compound; space group; theory; remark; energy of formation [eV per atom]
Zr5SSe9; P3m1; LDA; doubtful: it includes the strain energy of another functional's geometry; -1.42
La2PbSnO6; R-3, #148; SevenNet-l3i5 (machine-learned potential); -; -2.38
FeCoNi2; Pmm2, #25; MACE-MPA-0 (machine-learned potential); -; -0.06
MgSnO2; I4mm, #107; PBE+D3(BJ); -; -1.91